compound; symmetry; method; ΔEf [eV/atom]
Cs₂PtO; P3̄m1, No. 164; HSE06; -0.53
UV₂O₈ (uranyl metavanadate); Pmmn, No. 59; r2SCAN; -2.71
Ba₃N; P6₃/mcm, No. 193; r2SCAN+D3; -0.47
SbAsO₃; C2/c, No. 15; r2SCAN+rVV10; -1.35